Calculated properties

Within r2SCAN+U, CsLi2UBr6 [C2/c] is found to have an enthalpy of formation of -1.79 eV atom⁻¹.
Within r2SCAN+rVV10, orthorhombic KHg₂InSe₄ [I222] is found to have an enthalpy of formation of -0.66 eV atom⁻¹.
orthorhombic Sr₂Pd₅Sn₄ [Fmmm] was studied in r²SCAN, where its enthalpy of formation equals -0.66 eV atom⁻¹.
tetragonal LaAu₂Al₄Si [P4/nmm] was studied in r²SCAN, where its enthalpy of formation equals -0.67 eV atom⁻¹.
Within r²SCAN, ZnIn3 [R-3m] is found to have an enthalpy of formation of 0.05 eV atom⁻¹.
BiP2O7 [P21/c] was studied in r²SCAN, where its enthalpy of formation equals -1.93 eV atom⁻¹.
cubic ordered Ba₀.₅Ca₀.₅Rh₂ [F4̄3m] was studied in r²SCAN, where its enthalpy of formation equals -0.24 eV atom⁻¹.
Within r²SCAN, orthorhombic ZrAgZn₂ [Cmcm] is found to have an enthalpy of formation of -0.17 eV atom⁻¹.
Within r²SCAN, monoclinic ZrTaO₄ [P2₁/c] is found to have an enthalpy of formation of -3.20 eV atom⁻¹.
Within r2SCAN+rVV10, monoclinic K₂NaTlBr₆ [P2₁/c] is found to have an enthalpy of formation of -1.40 eV atom⁻¹.
Within r²SCAN, orthorhombic Sc₇Au₂Se₂ [Imm2] is found to have an enthalpy of formation of -1.02 eV atom⁻¹.
Within r2SCAN+rVV10, monoclinic La₆CP₂Se₃ [C2/m] is found to have an enthalpy of formation of -1.82 eV atom⁻¹.
ScCo4Zn8 [I4/mmm] was studied in r²SCAN, where its enthalpy of formation equals -0.15 eV atom⁻¹.
Within r²SCAN, Y4PtAg [F-43m] is found to have an enthalpy of formation of -0.61 eV atom⁻¹.
YPtBi [F-43m] was studied in r2SCAN+rVV10, where its enthalpy of formation equals -1.16 eV atom⁻¹.
Within r2SCAN+U, tetragonal LiMnInCl₆ [P4₂nm] is found to have an enthalpy of formation of -1.60 eV atom⁻¹.
Within r²SCAN, trigonal Hf₂Rh₃Sn [P3̄m1] is found to have an enthalpy of formation of -0.85 eV atom⁻¹.
Within r²SCAN, cubic MnCoPdGa [F4̄3m] is found to have an enthalpy of formation of -0.41 eV atom⁻¹.
Within r2SCAN+rVV10, orthorhombic K₂HgBr₂Cl₂ [Pbam] is found to have an enthalpy of formation of -1.54 eV atom⁻¹.
Within r2SCAN+rVV10, triclinic C₉H₁₀N₂O₅ [P1̄] is found to have an enthalpy of formation of -0.48 eV atom⁻¹.
Within r²SCAN, orthorhombic Ca₆Au₅Bi [Cmmm] is found to have an enthalpy of formation of -0.84 eV atom⁻¹.
Within r²SCAN, tetragonal ThCo₂Sn₂ [P4/nmm] is found to have an enthalpy of formation of -0.26 eV atom⁻¹.
Within r2SCAN+U, rhombohedral Sr₃Mn₂O₈ [R3̄m] is found to have an enthalpy of formation of -2.44 eV atom⁻¹.
Within r²SCAN, YFe4P2 [P42/mnm] is found to have an enthalpy of formation of -0.65 eV atom⁻¹.